- parallel bilayer of MoSi2N4 in AbBcBbA AbBcBbA stacking, strain: +4% biaxial, stacking order: bottom → top, anions: uppercase: HSE06-D3(BJ) on r2SCAN+rVV10 geometries (remark: not checked against measurements; sensitive to the layer spacing, which this method didn't relax) relative stacking energy (reference: AbBcBbA BcCaCcB) 106.67 meV per unit cell
- a bilayer of WSiGeN4 (N-Ge-N-W-N-Si-N from the bottom) on WSi2N4 with its upper layer shifted 7/12 of the cell's long diagonal from AbBcBbA AbBcBbA stacking, sites lettered from the bottom, anions in capitals, strained to a common lattice, AbBcBbA BcCaCcB is at 1/3: r2SCAN+rVV10 (remark: not checked against measurements) relative stacking energy (reference: AbBcBbA BcCaCcB) 11.23 meV per unit cell, interlayer distance between facing atomic planes 2.990 Å, dipole potential step (upper vacuum relative to lower vacuum) 491.8 mV